Computed values

Q: What does RPBE ΔSCF on r2SCAN+rVV10 geometries give for a surface Pt atom (bonded to 9 Pt, and to Cl of the adsorbate; 0.1 Å above the adsorbate-free surface's top heavy atom; one of 2 alike) beside intact adsorbed HfCl4 on bare Pt(111) (coverage 0.94 per nm²) (remark: its lab check passed, but had no case like this)?
A: The binding energy of the Pt 4f7/2 photoemission line (zero at the Fermi level, calibrated using one measured line) is 71.06 eV and the Pt 4f7/2 BE shift from the substrate signal is 0.00 eV.

Q: What does RPBE ΔSCF on r2SCAN+rVV10 geometries give for a Pt atom (bonded to 7 C) of intact adsorbed Pt(MeCp)Me3 on pristine cobalt (0001) substrate (coverage 1.19 per nm²) (remark: its lab check passed, but had no case like this; its calibration, in a metal, may not carry over; at best metastable, as a reacted form is lower; a charge-transfer final state, so the main line may lie higher; less sure for a transition metal in a compound)?
A: The binding energy of the Pt 4f7/2 photoemission line (zero at the Fermi level, calibrated using one measured line) is 73.22 eV.